Computed values

Cs2KMoF6 [Fm-3m]
functional: PBEsol+SOC
maximum site-projected spin moment: 2.505 μB
maximum absolute m_orb over all atomic sites: 0.076 μB

CsOsF6 [R-3m]
functional: DFT-HSE06
maximum site-projected spin moment: 1.728 μB

orthorhombic MgVO₃ [Cmcm], uniaxial strain ∥ [001]: -1%
functional: DFT-r2SCAN
maximum site-projected spin moment: 0.789 μB
strain energy per atom: 0.911 meV/atom
uniaxial tensile stress (negative in compression): -2.107 GPa

CaMgVI6 [P312]
functional: r2SCAN+D3(BJ)-ATM
maximum site-projected spin moment: 2.791 μB
formation energy referenced to the P-31m phases of Mg₂VI₆ and Ca₂VI₆: 4.795 meV/atom

tetragonal Mg₃Sc₄Rh [P4/mmm]
functional: r2SCAN+rVV10
remark: doubtful
maximum site-projected spin moment: 0.244 μB

monoclinic Cs₄IrO₄ [C2/m]
functional: TASK
maximum site-projected spin moment: 1.740 μB

Mn3Te4 [R-3m]
functional: DFT-HSE06
maximum site-projected spin moment: 4.621 μB

triclinic Cs₃CuF₆ [P-1], at p = 4 GPa
functional: DFT-HSE06
maximum site-projected spin moment: 1.302 μB